In3AlSb2As2 (Amm2) / MS-PBEl / energy of mixing from In3AlSb4 and In3AlAs4 in the Amm2 structure 27.46 meV/atom
In3AlSb3As (Pm) / MS-PBEl / energy of mixing from In3AlSb4 and In3AlAs4 in the Amm2 structure 17.70 meV/atom